Formula & Space group & System & Method & Calculated band-gap energy [eV] \\
\hline
ordered Sn$_{0.5}$Ge$_{0.5}$O$_{2}$ & P2$_{1}$/c, No. 14 & biaxially strained by +1% in the (001) plane, cell otherwise fixed & HSE06@PBE & 2.62 \\